compound & system & theory & remark & ΔE vs. the same capacitor with a polar film [meV per formula unit] \\
\hline
a shorted capacitor of tetragonal (P42/nmc) HfO2 (100) between O-ended RuO2(100) electrodes & 8 cation planes thick, clamped to the polar phase's lattice, pseudocubic indices, fourfold axis in the plane along the polar phase's long axis, rutile RuO2 strained to fit the film, abrupt single-domain model & r²SCAN+rVV10 & not checked against measurements; the film's middle turned polar; an electrode reconstructed; an energy is sensitive to spin; an electrode reconstructed in the reference capacitor & -46 \\